Simulation summary

We ran PBEsol+D3 on InGa3As2Sb2 (Amm2) and found that its heat of formation is -0.16 eV per atom.

We ran HSE06 on Sc2ZnGeN4 (#82) (biaxial ε∥ = +1.6%, (110) plane) and found that its calculated direct band gap is 4.043 eV.

We ran PBEsol on BaSn3Te4 (#65) and found that its G_VRH is 21.64 GPa, its VRH-averaged elastic modulus E is 55.39 GPa, its ν (Hill average) is 0.280, its vL (polycrystal) is 3.395 km s⁻¹ and its shear sound speed (polycrystalline) is 1.878 km s⁻¹.

We ran r2SCAN on Sr3Mn2O8 (#166) and found that its hole conductivity effective mass (directional harmonic mean) is 2.248 m_0, its highest Γ-point phonon frequency of the simulation cell is 875.9 cm⁻¹ and its largest local spin magnetic moment μ_spin is 1.538 μB.

When MgMnSe2 (Cm) is calculated with PBEsol (remark: not the ground state), the average electron effective mass is 4.07 m_0.

When Rb3TeF (#221) (biaxial ε∥ = +1%, (001) plane) is calculated with r2SCAN, the strain energy is 0.958 meV atom⁻¹ and the average in-plane stress (tensile positive) is 0.445 GPa.

We ran r2SCAN on CsBiS2 (#166) and found that its heat of formation is -0.90 eV per atom.

When Li3TaSe4 (#215) is calculated with PBEsol (remark: doubtful), the average electron effective mass is 1.58 m_0.

When Ti2Mo2C3 (#139) is calculated with PET-OMat-S (machine-learned potential), the C44 is 105.4 GPa, the ν (Hill average) is 0.266, the vL (polycrystal) is 7.790 km s⁻¹, the shear sound speed (polycrystalline) is 4.397 km s⁻¹ and the Debye characteristic temperature from elastic data is 643.3 K.

We ran PET-OMat-S (machine-learned potential) on NiPd5Ag2 (#10) (remark: without LO-TO splitting) and found that its ω_max(Γ) is 221 cm⁻¹.

We ran r2SCAN+SOC on AgSn4 (#68) and found that its DOS within ~0.4 eV of EF is 0.438 states/eV per atom.

When HfPd2O6 (P-31m) is calculated with r2SCAN, the frequency of the lowest Γ-point optical mode (negative values denote imaginary frequencies) is 163.2 cm⁻¹, the average electronic part of the relative permittivity is 8.656 and the orientationally averaged refractive index in the long-wavelength limit is 2.942.

When CaLaPdZn2 (#44) (biaxial ε∥ = +2.4%, (100) plane) is calculated with HSE06, the calculated bandgap energy is 0.00 eV.

When BaPtAl2 (#160) is calculated with RPA@r2SCAN, the heat of formation is -0.73 eV per atom.

When Cs2ZrBr5I (#107) (biaxial ε∥ = -1.6%, (100) plane) is calculated with rev-vdW-DF2, the strain energy is 1.711 meV atom⁻¹ and the average in-plane stress (tensile positive) is -0.470 GPa.

We ran WC on CuGeTe (#31) and found that its calculated bandgap energy is 0.00 eV.

When Li6YLuBi4 (#12) is calculated with PET-OMAD-S (machine-learned potential), the frequency of the lowest Γ-point optical mode (negative values denote imaginary frequencies) is 34.13 cm⁻¹.

We ran PET-OMat-S (machine-learned potential) on Ga2CrN3 (C2/m) and found that its Debye characteristic temperature from elastic data is 707.6 K.

We ran HSE06 on Nb2Mo2CN3 (#156) and found that its DOS within ~0.2 eV of EF is 0.223 states/eV per atom.

We ran vdW-DF3-opt1 on ZrTe2Cl2 (C2/m) and found that its DOS within ~0.4 eV of EF is 0.204 states/eV per atom.

We ran HSE06 on Hf5Hg (P4/mmm) and found that its bulk modulus B is 112 GPa.

We ran r2SCAN+D3(BJ) on P (P2/m) (+0.5% uniaxial strain along [010]) and found that its frequency of the lowest Γ-point optical mode (negative values denote imaginary frequencies) is 159.0 cm⁻¹.

We ran BEEF-vdW on YNi3Al4 (Im-3m) and found that its DOS within ~0.4 eV of EF is 0.976 states/eV per atom and its highest Γ-point phonon frequency of the simulation cell is 420.9 cm⁻¹.

We ran MACE-MPA-0 (machine-learned potential) on Ag3As (Pmmn) and found that its heat of formation is 0.08 eV per atom.

We ran r2SCAN on MgGeAs2 (I-42d) (at 1.5 GPa) and found that its average volume per atom is 24.1 A^3/atom.

We ran r2SCAN on Sr8Sb3As (#38) and found that its average volume per atom is 36.7 A^3/atom.

When NaYO2 (sodium yttrium oxide) (#194) (uniaxial strain ε = +2% along [11-20]) is calculated with r2SCAN, the frequency of the lowest Γ-point optical mode (negative values denote imaginary frequencies) is 30.27 cm⁻¹, the average electronic part of the relative permittivity is 3.337 and the orientationally averaged refractive index in the long-wavelength limit is 1.827.

When PdPtNi2 (#123) is calculated with EAM (force field), the C44 is 88.70 GPa, the ν (Hill average) is 0.373, the vL (polycrystal) is 4.462 km s⁻¹, the shear sound speed (polycrystalline) is 2.008 km s⁻¹ and the Debye characteristic temperature from elastic data is 288.5 K.

We ran PBEsol on BeAg2SnTe4 (#121) and found that its average volume per atom is 29.4 A^3/atom.

When LaZrSbO6 (P312) is calculated with MACE-MPA-0 (machine-learned potential), the average volume per atom is 14.9 A^3/atom.

We ran PBEsol+D3(BJ) on AuCu5Sn2 (#139) and found that its DOS within ~0.2 eV of EF is 0.289 states/eV per atom.

We ran HSE06 on MgY2Ag (#123) and found that its DOS within ~0.2 eV of EF is 0.655 states/eV per atom and its average electron speed at the Fermi level is 4.367 10⁵ m/s.